{"formula": "dimerized Si(100)-(2×1) surface saturated with one H atom per dimer atom", "case": "reaction Ru(chd)(CO)3 → Ru(chd)(CO)2* + CO (Ru(chd)(CO)3 = tricarbonyl(1,3-cyclohexadiene)ruthenium), 10 Pa gas pressure, 1.18 nm² cell", "xc": "transition-state theory on HSE06-D3(BJ)//r²SCAN+rVV10", "remark": "r2SCAN+rVV10 missed its lab check on sticking probabilities", "Arrhenius activation energy of the reaction from the adsorbed state at 250 °C [eV]": 1.50, "log10 of the rate constant from the adsorbed state in s⁻¹ at 250 °C": -0.8, "log10 of the rate constant of the reverse reaction in s⁻¹ at 250 °C": 3.2, "log10 of the reaction probability per impingement at T = 250 °C": -13.8}
{"formula": "α-cristobalite SiO2(101) surface with a single-silanol density of 4.9 nm⁻²", "case": "reaction O-W(NtBu)2(NMe2)* + H2O → O-W(NtBu)2(OH)* + HNMe2 (co-reactant's ligand exchange; following O-H* + W(NtBu)2(NMe2)2 → O-W(NtBu)2(NMe2)* + HNMe2; the grafted W is bonded to one O of the surface), lateral cell area of 1.63 nm²", "xc": "rev-vdW-DF2//r²SCAN+rVV10", "remark": "r2SCAN+rVV10 missed its lab check on barriers", "activation barrier from the adsorbed state [eV]": 0.57, "transition-state energy relative to the separated reactants [eV]": -0.13, "reverse reaction barrier relative to the adsorbed product state [eV]": 0.54, "ΔE‡_overall, largest rise from any state to a subsequent one, desorption step included [eV]": 0.86}
{"formula": "O_i defect in amorphous In-Ga oxide, cation ratio In:Ga = 1:2", "case": "O_a–O_b peroxo species when q = 0, r(O_a–Ga) = 1.97, 1.99 Å, r(O_b–Ga) = 2.13 Å, r(O_b–In) = 2.23 Å", "xc": "HISS", "remark": "a learned potential made the glass; not checked against measurements, and a related check on crystals missed; one site in one model", "(2-/0) level's depth below the conduction band minimum [eV]": 1.38, "(2-/0) level relative to the valence band maximum [eV]": 2.57}
{"formula": "amorphous SiO2 with one OH group per six Si atoms (Si36O75H6 model)", "case": "one CO2 molecule, lowest-energy site in one cell, centered 2.85 Å from the nearest atom of the pristine glass, shortest contact O–H 1.96 Å", "xc": "rev-vdW-DF2 on r²SCAN+rVV10 geometries", "remark": "not checked against measurements; the glass is a bond-switching model", "solution energy (relative to the free gas, negative if bound) [eV]": -0.39}